Computed values

- (001) LiCuTe surface in #129: r2SCAN+rVV10 surface energy γ 0.3 J/m²
- MoSbO$_5$ in #2: r2SCAN+rVV10 ΔE$_f$ -1.8 eV/atom
- TiV2Al in F-43m: DFT (PBEsol) ΔE$_f$ -0.1 eV/atom
- SrCaSc$_2$O$_5$ in #63: PET-MAD, harmonic, on a structure that the potential relaxed and DFT didn't lowest Γ-point optical phonon frequency from a machine-learned potential (negative if imaginary) 77 cm-1, highest Γ-point phonon frequency without LO-TO splitting (machine-learning potential) 681 cm-1, lowest phonon frequency at cell-doubling wavevectors from a machine-learning potential (negative if imaginary) 48 cm-1, most negative phonon frequency (MLIP, 0 if no imaginary modes) 0 cm-1, phonon ω$_{max}$ (MLIP) 681 cm-1, average phonon frequency from a machine-learning interatomic potential 321 cm-1
- Gd$_3$RuO$_6$ in #14: r2SCAN meta-GGA ΔE$_f$ -2.9 eV/atom
- CuFe(CO3)2 in P21: r2SCAN+U+rVV10 calculated E$_g$ 0.7 eV
- ZrWO4 in Cmcm: r2SCAN meta-GGA ΔE$_f$ -2.7 eV/atom
- CoNi2 in Pnma: r2SCAN meta-GGA largest site-resolved magnetic moment 1.99 μ_B, saturation magnetic polarisation J$_s$ 1.21 T, absolute DOS spin polarization at E$_F$ 73 %, magnetic energy difference ΔE = E$_{other}$ − E$_{FM}$ (lowest-energy other order) 57 meV per magnetic atom